TiNbRu3Ga in Amm2, +3% uniaxial strain along [001], other dimensions held by HSEsol → density of electronic states g(E) within roughly 0.2 eV on either side of the Fermi level 0.105 states/eV per atom, total energy per atom referenced to zero strain 16.33 meV per atom, σ (uniaxial, tension positive) 11.95 GPa
Ru3Rh in Pmm2 by r²SCAN → ρ 12.46 g/cm^3, average nearest-neighbor distance ⟨dNN⟩ 2.643 Å, lattice parameter a 2.702 Å, b 4.275 Å, lattice constant c 4.685 Å, average nearest-neighbor distance at the 12-coordinate Rh site 2.676 Å
Hf2NbNi6Ga3 in Immm by r²SCAN → average volume per atom 13.5 A^3/atom
ReNi2 in Cmcm by r2SCAN+rVV10 → average volume per atom 11.7 A^3/atom
MgPb2SnTe3S in Pm by HSE → average volume per atom 31.1 A^3/atom
In4As3Sb in Amm2 by GGA-PBEsol (remark: metallic, and in good metals electrons carry most of the heat; the lattice part leaves out scattering by electrons, so may be too high) → lowest zone-center optical phonon frequency (negative if imaginary) 32.85 1/cm, lattice thermal conductivity (κxx + κyy + κzz)/3 at 300 K 10.92 W m⁻¹ K⁻¹, average lattice thermal conductivity of the isotopically pure crystal at 300 K 10.95 W m⁻¹ K⁻¹
Cu2Al3 in I4/mmm by r²SCAN → average volume per atom 13.8 A^3/atom
MgNi2Al in P4/mmm, +2.25% uniaxial strain along [110] by HSE12s → density of electronic states g(E) within roughly 0.2 eV on either side of the Fermi level 0.377 states/eV per atom, ⟨vF⟩ 7.017 10⁵ m/s, total energy per atom referenced to zero strain 3.572 meV per atom, σ (uniaxial, tension positive) 3.198 GPa
BaSiP2O8 in C2/m by r²SCAN → average volume per atom 12.5 A^3/atom
delafossite PdCoO2 in R-3m, +1.5% uniaxial strain along [0001] by HSE → density of electronic states g(E) within roughly 0.2 eV on either side of the Fermi level 0.080 states/eV per atom, total energy per atom referenced to zero strain 4.029 meV per atom, σ (uniaxial, tension positive) 8.436 GPa
MgRhAgGa in F-43m by optB88-vdW (remark: without LO-TO splitting) → highest optical phonon frequency at Γ 279 1/cm
Al6NP5 in Pmm2 by evGW0@PBEsol → calculated bandgap energy 1.31 eV
Ta7Cr in Cmmm by PBEsol+DMFT → max. long-lived d moment (PM state) 0.428 μ_B, largest instantaneous d-shell magnetic moment 1.972 μ_B, QP mass enhancement 1.077
AgLaPtAu in R3m by revTPSS → average volume per atom 21.7 A^3/atom
Zr3PtGa5 in P-62m by GGA-PBEsol → lowest zone-center optical phonon frequency (negative if imaginary) 96.30 1/cm, basal-plane resistivity due to electron-phonon scattering at 300 K 115.6 μΩ cm, phonon contribution to the c-axis resistivity at 300 K 79.20 μΩ cm, total EPC strength λ 0.712, electronic mean free path at T = 300 K 2.444 nm
SrInCuS3 in Cmcm by GGA-PBEsol → E_form -1.01 eV/atom